First-principles data

With GGA-PBEsol, we obtain for iridium replacing copper at the 60-degree (1/2)⟨110⟩ dislocation in copper (Fm-3m, #225) (slip vector 1/2⟨110⟩ on (111), line sense along ⟨110⟩, one defect per 7.6 Å of dislocation length) a distance from Ir to its nearest atom (in the bulk) of 2.54 Å and a Löwdin charge of Ir (in the bulk) of -0.49 e.